Calculated properties

## cubic zinc monosulfide, As replacing Zn (As_Zn)
r2SCAN meta-GGA results
distance from the As atom to its nearest neighbour, S (charge +3): 2.22 Å
displacement of the As atom from the lattice site (charge +3): 0.01 Å
distance from the As atom to its nearest neighbour, S (charge -1): 2.45 Å
displacement of the As atom from the lattice site (charge -1): 0.87 Å